First-principles data

Crystal  System  Method  Result
α-cristobalite SiO2(101) surface with 4.9 single silanol groups/nm²  reaction O-Pd(acac)* + HCOOH → O-Pd(O2CH)* + Hacac (co-reactant's ligand exchange; following O-H* + Pd(acac)2 → O-Pd(acac)* + Hacac; the grafted Pd is bonded to one O and one OH of the surface), 1.63 nm² supercell  r²SCAN+rVV10  ΔE_ZPE for the forward barrier from the adsorbed state -0.10 eV; ΔZPE (separated reactants → transition state) -0.07 eV; ΔZPE of adsorption prior to reaction 0.03 eV
F-covered Ge(110) with one adatom bound to each topmost Ge  etch step (*Ge)(*GeF)2GeF + HF(g) → (*GeF)2GeF2 + *GeH (HF breaking the Ge-Ge back bond), 1.36 nm² surface cell  r²SCAN+rVV10  ZPE(TS) − ZPE(adsorbed reactant) -0.05 eV; ΔZPE (separated reactants → TS) 0.02 eV; zero-point vibrational energy (ZPVE) correction to the pre-reaction adsorption energy 0.07 eV; ZPE correction to ΔE_rxn (product relative to separated reactants) 0.00 eV